DFT results

| crystal | case | theory | remark | σ_peak (O K-edge absorption, 1st of 5 peaks) [Mb] | oxygen K-edge photoabsorption cross section at peak 2 of 5 [Mb] | O K-edge NEXAFS cross section at the 3rd of 5 maxima [Mb] | O K-edge XAS peak cross-section (peak 4 of 5) [Mb] | O K-edge XAS peak cross-section (peak 5 of 5) [Mb] |
|---|---|---|---|---|---|---|---|---|
| amorphous InGaZnO4 (cooled at 3 K/ps) | O atom (neighbours Zn at 1.99 Å (which has 4 O), In at 2.04 Å (4 O), In at 2.10 Å (5 O); 2.31 Å from the defect) at an O vacancy (charge +2; the missing O was bonded to 2 In, 1 Ga and 1 Zn; nearest metals In at 2.3 Å, Zn at 2.4 Å, In at 2.4 Å, Ga at 2.7 Å and Zn at 3.2 Å), 1 eV broadening, energy scale calibrated to ZnO's measured peak | r2SCAN with a full core hole | not checked against measurements; a learned potential made the glass | 0.31 | 1.00 | 0.77 | 0.42 | 0.38 |